Simulation summary

orthorhombic (Pca2_1) Hf0.5Zr0.5O2(001) ferroelectric capacitor with N-terminated TiN(111) electrodes at zero bias, 8 cation layers thick, ordered alloy, rock-salt TiN strained to match the film, abrupt interfaces, single domain, polarization referenced to cubic fluorite, 1/2 extra H per outermost cation at the top interface, polarization pointing toward that interface | PBEsol on r2SCAN+rVV10 geometries (remark: not checked against measurements; an electrode reconstructed; an electrode reconstructed in the reference capacitor; includes any change in the interface's reconstruction) | energy change from the stoichiometric interface, relative to H2 at 0 K, uncorrected: -0.72 eV per H added